Simulation summary

Al2SeSBrCl (Pm), 1 + 1 superlattice
functional: PET-OMAD-S+D3(BJ) (machine-learned potential)
formation energy: -1.17 eV/atom

RbInAsH (No. 186)
functional: PBE0
calculated band gap: 2.05 eV

FeCoPt₂Ni₂ (No. 187), 1/1 superlattice
functional: DFT-LDA
density of states within about 0.4 eV of the Fermi level: 1.068 states/eV per atom
spin polarisation near the Fermi level: -48.60 %
largest spin moment on one atom: 2.766 μB

NbSeSH (No. 160), 1/1 superlattice
functional: rVV10
hole mass (harmonic mean over directions): 1.053 m_e
shear modulus (Hill average): 33.68 GPa
Young's modulus (Hill average): 84.21 GPa
elastic constant C11: 198.4 GPa
elastic constant C12: 60.88 GPa
elastic constant C13: 13.47 GPa

Ni₂AsSe₂, 2D sheet, 2L, θ = 180°, Se atop As
functional: PBEsol+DMFT
largest lasting moment of a d shell in the paramagnet: 0.071 μB
largest instantaneous moment of a d shell: 1.044 μB
mass enhancement of the quasiparticles: 1.169

Mg₂Pd₃Au₃ (No. 25), 1/1 superlattice
functional: hybrid DFT (HSE06)
calculated band gap: 0.00 eV

HfTiNb₄ (No. 38), 1/1 superlattice
functional: DFT (r2SCAN)
mean distance from Hf to its 14 nearest neighbours: 3.103 Å

AcHClI (No. 160)
functional: rVV10
shear modulus (Hill average): 15.26 GPa
Young's modulus (Hill average): 38.39 GPa
elastic constant C11: 73.33 GPa
elastic constant C12: 20.11 GPa
elastic constant C13: 13.63 GPa
elastic constant C33: 26.82 GPa

TaNbWAl (P4/mmm), 2 + 2 superlattice
functional: DFT (r2SCAN)
density: 11.94 g/cm³
mean distance to the nearest neighbour: 2.796 Å
lattice constant a: 3.336 Å
lattice constant c: 12.11 Å
mean distance from Ta to its 14 nearest neighbours: 2.985 Å
mean distance from Nb to its 14 nearest neighbours: 2.990 Å

SrLiCuO₂ (No. 74), 1/1 superlattice
functional: rigid-ion Morse (force field)
remark: doubtful: it relaxed to a cell whose proportions differ from the given one's by over 8%
volume: 13.8 Å³/atom

Ca₂VO₃ (No. 164)
functional: hybrid DFT (HSE06)
remark: not the ground state
lattice constant a: 3.303 Å
lattice constant c: 7.833 Å
density: 4.019 g/cm³
mean distance to the nearest neighbour: 2.288 Å
mean distance from Ca to its 6 nearest neighbours: 2.363 Å

A15 Cr₃Rh
functional: DFT (PBEsol)
formation energy: 0.06 eV/atom

TaNi₂Pd (No. 59)
functional: PET-OMat-S (machine-learned potential)
volume: 13.4 Å³/atom

Cu₃Li (No. 221)
functional: LAK
density of states within about 0.4 eV of the Fermi level: 0.286 states/eV per atom

MgAs₂ (No. 98)
functional: HSEsol
hole mass (harmonic mean over directions): 0.310 m_e

Hf₂Ir₃Ni₃ (No. 47)
functional: optPBE-vdW
remark: doubtful: it includes the strain energy of another functional's geometry
formation energy: -0.66 eV/atom

Na₂SrS₂ (No. 164)
functional: PET-OMat-S (machine-learned potential)
formation energy: -1.49 eV/atom

ZrMnZn₃Cu (No. 160)
functional: hybrid DFT (HSE06)
density of states within about 0.4 eV of the Fermi level: 0.440 states/eV per atom
spin polarisation near the Fermi level: -74.39 %
largest spin moment on one atom: 3.972 μB

stannous tungstate (No. 109)
functional: DFT (PBEsol)
refractive index at 589 nm: 0.945
refractive index at 193 nm: 1.531
extinction coefficient at 193 nm: 0.972

barium hydride iodide (No. 129)
functional: DFT (PBEsol)
formation energy: -1.38 eV/atom

HfZr6In (P-6m2)
functional: DFT (r2SCAN)
density of states within about 0.4 eV of the Fermi level: 0.892 states/eV per atom

TaTiNb₄Mo₆ (No. 65), 1/1 superlattice
functional: DFT (PBEsol)
formation energy: -0.13 eV/atom

Fe2Co4ZnSi (P4/mmm), 1 + 1 superlattice
functional: DFT-LDA
volume: 10.5 Å³/atom

Ga2AlInO4 (R-3m), 2 + 2 superlattice
functional: mBEEF
remark: doubtful: it includes the strain energy of another functional's geometry
formation energy: -1.73 eV/atom

Ca₂AgN (No. 63)
functional: DFT (r2SCAN)
calculated band gap: 0.00 eV

TaVPd (No. 11), 2/2 superlattice
functional: DFT (r2SCAN)
density of states within about 0.4 eV of the Fermi level: 0.873 states/eV per atom

CaIrPtGe₂ (No. 129)
functional: DFT (PBEsol)
density of states within about 0.4 eV of the Fermi level: 0.377 states/eV per atom
highest zone-centre vibration of the computed cell: 269.3 cm⁻¹

BaCo₃Pb₂ (No. 191)
functional: DFT (r2SCAN)
remark: doubtful: it includes the strain energy of another functional's geometry
formation energy: 0.41 eV/atom

LuHBr2 (P63/mmc)
functional: r2SCAN+D3(BJ)
hole mass (harmonic mean over directions): 1.306 m_e

Sb2S2Te, sheet, two layers, parallel, S over S
functional: rev-vdW-DF2
ionization energy: 6.00 eV

TaNbS₄ (No. 156), 4/4 superlattice
functional: r2SCAN+D3(BJ)
density: 5.814 g/cm³
mean distance to the nearest neighbour: 2.468 Å
lattice constant a: 3.346 Å
lattice constant c: 47.39 Å
mean distance from Ta to its 6 nearest neighbours: 2.465 Å
mean distance from Nb to its 6 nearest neighbours: 2.470 Å

TaNbZn₄Tl₂ (No. 123), 1/1 superlattice
functional: DFT (PBEsol)
refractive index at 193 nm: 1.050
extinction coefficient at 193 nm: 3.129